r²SCAN+rVV10 gives europium(II) carbonate (R32) a volume of 14.1 Å³ per atom.

DFT (r2SCAN) gives Cu4K3F12 (I4mm) a volume of 13.0 Å³ per atom.

r²SCAN+U gives CoCuF6 (C2/m) a volume of 12.1 Å³ per atom.

r²SCAN+U predicts that BiCoF6 (P-1) has a volume of 14.6 Å³ per atom.

r²SCAN+rVV10 predicts that Tl2Cu3O10S2 (P-1) has a volume of 15.3 Å³ per atom.

r²SCAN+rVV10 gives Ca5GeAs2 (Cmcm) a volume of 26.7 Å³ per atom.

r²SCAN+D4 predicts that IrBiS (Pca21) has a volume of 19.6 Å³ per atom.

DFT (r2SCAN) gives NiFe3As4 (P21/m) a volume of 14.1 Å³ per atom.